Calculated properties

At the PET-OMAD-S (machine-learned potential) level, TiGeO4 (space group P21/c, #14) shows an energy difference ΔE with respect to the I-4m2 phase of -13.68 meV atom⁻¹.
At the RPA@r²SCAN level, AlNbO4 (space group Cmmm, #65) shows an energy difference ΔE with respect to the I-4m2 phase of -28.38 meV atom⁻¹.